Computed values

compound  symmetry  case  theory  volume per atom [Å3/atom]
Nb3MoRu2  P4/mmm  -  r2SCAN+rVV10  16
ScTiPd6  P4/mmm  +1% biaxial strain in the (001) plane  DFT-PBEsol  15
YRu2Li3  #191  -  DFT (r2SCAN)  16
AuNi2InSn4  #164  under biaxial strain of +1% in the (11-20) plane  HSE12  21
MAX-phase V2GaC  -  under biaxial strain of +2% in the (0001) plane  DFT-PBEsol  12
Ba6Bi3Se2  #139  -  BEEF-vdW  48
Ni5Sn  #12  -  DFT-PBEsol  12
SrGeZnSb2  #36  -  DFT (r2SCAN)  28